Computed values

1. diamond cubic Si (Fd-3m), Sn on Si's site next to interstitial Cu, charge 0, spin 1/2, about C2v symmetry, nucleus: Si with 3 Si at 2.34 to 2.37 Å, 1 Cu at 2.44 Å and 1 Sn at 2.59 Å, 2.44 Å from the atom with the most spin, mean of 2 alike: HSE06 (remark: probably depends on the cell's size; the isotropic part lacks core polarization) ²⁹Si A-tensor principal component of least magnitude -27.9 MHz, intermediate-magnitude principal value of the ²⁹Si hyperfine tensor -28.9 MHz, largest-magnitude principal value of the ²⁹Si hyperfine tensor -28.9 MHz
2. bare (10-10)-oriented β-Si3N4 surface, C atom (in C5H7O2; bonded to 3 H and C; one of 2 alike) of reacted acetylacetone (enol) (split into C5H7O2 (on Si) and H (on N)), surface coverage 0.76 nm⁻²: r2SCAN+rVV10 (remark: other products may be lower) shortest C–H bond length 1.09 Å, longest C-H bond distance 1.12 Å, r(C-C) 1.47 Å, Δz above the uppermost heavy atom of the adsorbate-free surface 2.9 Å
3. gas-phase oxidative addition Rh(EtCp)(CO) + CH4 → RhH(EtCp)(CH3)(CO): ωB97X-D3(BJ) ΔrS(298 K, 1 bar) -155.5 J/(mol K), ΔZPE of reaction 7.3 kJ/mol
4. non-crystalline In–Ga–Zn oxide with [In]:[Ga]:[Zn] = 4:2:3, Ga atom (bonded to 4 O; 2.54 Å from the defect) at an O vacancy (charge +2; the missing O was bonded to 2 In, 1 Ga and 1 Zn; nearest metals In at 2.1 Å, Zn at 2.3 Å, Ga at 2.5 Å, In at 2.7 Å and In at 3.4 Å): HSE06 on r2SCAN geometries (remark: such values missed their lab check; a learned potential made the glass) C_Q(⁷¹Ga) -29.5 MHz
5. β-silicon carbide, Se-vacancy pair (Se_Si–V_Si), at the lowest point of the migration energy curve: DD-r2SCAN (remark: not checked against measurements) ΔV_rel (q = +1, EF = EV) -5.4 Å³, relaxation volume at charge +1, Fermi level at the bottom of the conduction band -5.7 Å³
6. Fe interface diffusion at the Cu(111) ∥ β-Si3N4(0001) CSL interface, 9:1 coincidence cell, rotation angle 0°, Si3N4 strained by -0.3% and -0.3%: RPBE (remark: the same calculation in r2SCAN missed its lab check; an idealized interface; may depend on the cell's width) change in diffusion activation energy from bulk to boundary (direction of lowest activation energy) 0.15 eV, Ea,gb(min) − Ea,bulk + ΔE_seg -0.29 eV
7. amorphous indium-zinc oxide (1:2 In:Zn), O atom (bonded to 2 In and 2 Zn; 3.74 Å from the defect) at an O vacancy holding two H (charge +2; as one H on metal and a hydroxyl; the missing O was bonded to 2 In and 1 Zn; nearest metals Zn at 1.9 Å, In at 2.0 Å, In at 2.0 Å, In at 3.2 Å and Zn at 3.9 Å): r2SCAN (remark: such values missed their lab check; a learned potential made the glass) oxygen-17 quadrupolar coupling C_Q -2.32 MHz, asymmetry parameter η of the electric field gradient tensor 0.42
8. individual Pd atom on the (100) surface of Pt: RPBE (remark: the same calculation in r2SCAN+rVV10 missed its lab check on barriers) minimum activation energy for surface diffusion by hopping 0.722 eV, activation energy for adatom exchange with a surface atom 0.601 eV
9. Ni at the Σ13 (320)[001] symmetric tilt grain boundary in fcc Cu, substituting for Cu, 4.34 solute atoms per nm²: r2SCAN (remark: the solute's site lies off the boundary plane) shortest nickel-copper distance 2.35 Å, Q_Bader of solute Ni -0.08 e, segregation-induced normal expansion of the grain boundary, relative to the undecorated boundary -0.06 Å
10. TiAl3 (I4/mmm), I migration by the interstitial mechanism, at rest I takes a site of Al and pushes that atom out, at the highest saddle for diffusion in three dimensions, I next to 5 Al and 4 Ti, host Al displaced off the lattice sites: r2SCAN shortest iodine-aluminum distance 2.47 Å, shortest iodine-titanium distance 2.72 Å, d(I–V_Al) with the vacancy at the nearest ideal Al site 0.57 Å
11. single Fe adatom at a triangular-microfacet step edge (B step) on the (111) face of Ag: r2SCAN+rVV10 (remark: this method missed its lab check on barriers) diffusion barrier for hops on the terrace above the step 0.064 eV, diffusion barrier for hopping along the lower step edge 0.401 eV, Ea for step descent by hopping (initial state at the upper step edge) 0.506 eV, Ehrlich–Schwoebel barrier for hopping (step-descent saddle energy minus terrace saddle energy) 0.464 eV, energy barrier for an adatom at the upper step edge to descend by exchange with a step-edge atom 0.099 eV, ΔEES for the exchange mechanism, ETS(descent) − ETS(terrace) 0.057 eV
12. [Au(C5H7O2)(OH)]- (solvent: water), linear, singlet, ligand bound by 1 C; ligand, in any protonation state: acetylacetonate: B3LYP-D4/C-PCM with no outer waters bond length r(O-H) at the H bearing the most positive charge 0.969 Å, ZPE correction 321.4 kJ/mol, coordination number of Au 2
13. amorphous In-Ga-Zn oxide (In:Ga:Zn = 2:1:1), Zn atom (bonded to 4 O; to 5 O without the defect; 2.14 Å from the defect) at an O vacancy (charge 0; the missing O was bonded to 3 In and 1 Zn; nearest metals In at 1.8 Å, Zn at 2.1 Å, In at 2.3 Å, In at 2.3 Å and Ga at 3.3 Å): HSE06 on r2SCAN geometries (remark: such values missed their lab check; a learned potential made the glass) C_Q (e²qQ/h) of ⁶⁷Zn 42.3 MHz
14. amorphous SiO2 with 4.1 OH/nm², band of the Si-O stretch of OH bonded to Si (2 modes per cell) at the reacting site after the step O-H* + Si(nPr)(OMe)3 → O-Si(nPr)(OMe)2* + MeOH, 1.5 nm² supercell: rev-vdW-DF2 (remark: such values missed their lab check in r2SCAN+rVV10; one small patch, and a learned potential made the glass; the product may have lower forms; less sure, as it couples to atoms that were held) mean harmonic wavenumber weighted by IR intensity 932 cm-1
15. AlN (aluminum nitride), Zr-vacancy pair (Zr_Al–V_Al), charge -2, atom: N with 3 Al at 1.78 to 1.80 Å, 2.1 Å from the defect: PBEsol ΔSCF on r2SCAN geometries (remark: such values missed their lab check) change in nitrogen 1s binding energy from its perfect-crystal value -2.55 eV
16. amorphous indium-gallium oxide (1:5 In:Ga), O atom (bonded to 1 In and 2 Ga; 2.69 Å from the defect) at an O vacancy holding one H (charge +1; as H on metal; the missing O was bonded to 3 Ga; nearest metals Ga at 1.9 Å, Ga at 2.2 Å, Ga at 2.5 Å, Ga at 3.4 Å and Ga at 3.4 Å): HSE06 on r2SCAN geometries (remark: such values missed their lab check; a learned potential made the glass; includes a lasting rearrangement of the glass) oxygen-17 quadrupolar coupling C_Q 3.67 MHz
17. gaseous SnH(NH2)3, name: triamidohydridotin: binary-encounter-Bethe (BEB) theory on G0W0 levels//ωB97X-D3(BJ) (remark: not checked against measurements) Maxwellian-averaged ionization rate coefficient at an electron temperature of 2 eV 4.2e-16 m³/s, Maxwellian-averaged ionization rate coefficient at an electron temperature of 3 eV 3.1e-15 m³/s, Maxwellian-averaged ionization rate coefficient at an electron temperature of 5 eV 1.9e-14 m³/s, Maxwellian-averaged ionization rate coefficient at an electron temperature of 10 eV 9.4e-14 m³/s
18. one Cl atom replacing one O atom in amorphous Ga-Zn oxide (Ga:Zn atomic ratio 5:1): HISS (remark: a learned potential made the glass; not checked against measurements) std. dev. of the charge-state transition level ε(+1/-1) over sites 0.38 eV
19. gas-phase dissociative ionization e⁻ + MnCp(CO)(N2) → Mn(CO)(N2) + Cp⁺ + 2 e⁻: B2GP-PLYP-D3(BJ)//ωB97X-D3(BJ) (remark: not checked against measurements; a ground state's spin is unsure; spin-contaminated) thermochemical threshold at 0 K 11.60 eV
20. gaseous GeH, name: germylidyne radical: binary-encounter-Bethe (BEB) theory on G0W0 levels//ωB97X-D3(BJ) (remark: not checked against measurements) total electron impact ionisation cross-section at 50 eV 5.05 Å², total electron impact ionisation cross-section at 70 eV 4.78 Å², total electron impact ionisation cross-section at 100 eV 4.24 Å², total electron impact ionisation cross-section at 200 eV 2.95 Å², total electron impact ionisation cross-section at 500 eV 1.57 Å², total electron impact ionisation cross-section at 1000 eV 0.911 Å²
21. freestanding (101)-oriented ZrO2 thin film 8 cation layers thick, cut from the ferroelectric orthorhombic Pca2_1 phase, P ∥ c, in-plane lattice free to relax, areas quoted as cut, 1 OH⁻ on the positive end and 1 H⁺ on the negative end per 37 Å² cell: HSE06 on r2SCAN+rVV10 geometries (remark: not checked against measurements; rough, as the bare film leaves this phase) H2O uptake energy of the bare film, normalised to the number of charge pairs placed on its faces (negative if favourable) -2.084 eV
22. decomposition of adsorbed HCN to adsorbed CH and adsorbed N on silicon-terminated tetragonal WSi2(112) with 12.1 preadsorbed nitrogen atoms per square nanometer, 1.24 nm² surface supercell: r2SCAN+rVV10//rev-vdW-DF2 (remark: the same calculation in rev-vdW-DF2 missed its lab check on clean surfaces' barriers; the layer has a lower arrangement that the search missed; the barrier may be too high, as the path starts above the reactants' lowest state; the saddle has no imaginary mode on a rigid slab; the surface itself rearranges; counts from the reactant's rearranged layer; the top may be too high, as its layer is in a higher form than the reactant's; may include a further rebuilding of the surface; a lower path, on which other bonds change too, may exist; the barrier may be too low, as DFT didn't follow the whole path) ΔETS relative to the clean surface (gas-phase reference for both) 0.25 eV
23. initially bare α-Al2O3(1-102), after replacing 1.6 O per nm² by S, surface unit cell of 1.22 nm²: HSE06//r2SCAN+rVV10 energy of the highest occupied electronic state in the slab's upper half, with the vacuum level at zero -6.67 eV, conduction band edge of the slab's upper half on the absolute (vacuum) scale -1.98 eV
24. Sn-doped InAlP2 (P-4m2, 3.12% of Al sites substituted, 3.4×10²⁰ cm⁻³), long-range-ordered alloy, regularly spaced neutral dopants, constrained to the pristine r2SCAN cell, no SO coupling: r2SCAN (remark: not checked against measurements; its carriers are neither clearly free nor bound) theoretical Eg(doped) − Eg(undoped), taken between host-like band edges -0.004 eV
25. CO2(ads) on clean Ta(110), molecular adsorbate, areal density 0.81 nm⁻²: r2SCAN+rVV10 (remark: at best metastable, as a reacted form is lower in r2SCAN+rVV10) deformation energy of the substrate 0.24 eV, E(adsorbate in adsorbed geometry) − E(relaxed free adsorbate) 5.45 eV, E_int between the deformed adsorbate and surface -8.51 eV, adsorption energy contribution from nonlocal vdW correlation -0.28 eV, change in zero-point vibrational energy on adsorption -0.04 eV, harmonic wavenumber of the highest-frequency adsorbate mode 1210 cm-1
26. amorphous In-Zn oxide (In:Zn = 1:5), O atom (bonded to 1 In and 3 Zn; 3.04 Å from the defect) at interstitial H (charge -1; as a hydroxyl; nearest metals Zn at 2.4 Å, Zn at 2.4 Å, Zn at 2.5 Å, Zn at 2.6 Å and Zn at 2.6 Å): HSE06 on r2SCAN geometries (remark: such values missed their lab check; a learned potential made the glass; it may ionize in a larger cell; metals trap two of the electrons, and in HSE06 such forms are almost never as stable as charge +1; includes a lasting rearrangement of the glass) oxygen-17 quadrupolar coupling C_Q 2.38 MHz
27. O vacancy near the o-Hf0.5Zr0.5O2(100)/a-SiO2 interface, 1.8 Å into the orthorhombic Hf0.5Zr0.5O2 from interface 1, total charge +2, reaction: H in the O vacancy + H on a nearby anion → the vacancy + H2: r2SCAN + harmonic transition-state theory (remark: one path at one site in one model; may include a change elsewhere in the stack; only H's modes are counted; no tunnelling; not checked against measurements) hydrogen-to-deuterium isotope effect on the backward reaction rate at 125 °C 1.9, hydrogen-to-deuterium isotope effect on the backward reaction rate at 400 °C 2.0
28. amorphous indium-gallium oxide (2:1 In:Ga), O atom (bonded to 1 In and 2 Ga; 3.01 Å from the defect) at an O vacancy holding one H (charge -1; as H on metal; the missing O was bonded to 3 In and 1 Ga; nearest metals In at 1.9 Å, Ga at 2.1 Å, In at 2.1 Å, In at 2.6 Å and In at 3.3 Å): HSE06 on r2SCAN geometries (remark: such values missed their lab check; a learned potential made the glass; the structure isn't a minimum in HSE06; it may ionize in a larger cell; metals trap two of the electrons, and in HSE06 such forms are almost never as stable as charge +1) oxygen-17 quadrupolar coupling C_Q 6.43 MHz
29. Ir(111), with a quarter layer of O in fcc hollows (2×2), Cl atom (bonded to Si; one of 2 alike) of intact adsorbed SiMeCl3, coverage 0.98 per nm²: PBEsol ΔSCF on r2SCAN+rVV10 geometries (remark: not checked against measurements; at best metastable, as a reacted form is lower; the hole is probably overscreened in this small cell; a charge-transfer final state, so the main line may lie higher) core-level Cl 2p3/2 binding-energy shift (relative to Cl bonded to Si in gaseous SiMeCl3, after adding the adsorbate-free surface's work function) -0.57 eV
30. Ta2C (tantalum hemicarbide) (No. 164), one Cl atom captured by the Ta monovacancy, Cl adjacent to 3 Ta and 3 C: r2SCAN ħω_min of the three Cl normal modes (frozen host) 33 meV, second-lowest of the three local vibrational mode energies of Cl (host atoms fixed) 33 meV, energy of the highest of the three local vibrational modes of Cl in a frozen host lattice 45 meV
31. fluorine-passivated anatase TiO2(101), 5.2 terminal + 5.2 bridging F per nm², surface Ti atom (bonded to 2 F and 4 O, and to O of the adsorbate; 1.5 Å below the adsorbate-free surface's top heavy atom) beside intact adsorbed EtOH, surface coverage 0.86 nm⁻²: PBEsol ΔSCF on r2SCAN+rVV10 geometries (remark: its lab check passed, but had no case like this; less sure, as electrons probably drifted into a level that the hole pulls down; less sure for a transition metal in a compound) XPS chemical shift of Ti 2p3/2 from the substrate component 0.66 eV
32. CH3 on the Al/Rh-terminated (110) surface of RhAl at an initial Cl coverage of 4.0 atoms nm⁻², 1.01 nm² surface supercell: rev-vdW-DF2 (remark: this method missed its lab check on clean surfaces) energy of adsorption (negative = exothermic) -1.69 eV, adsorption energy relative to that on the clean surface (positive = destabilized) 0.24 eV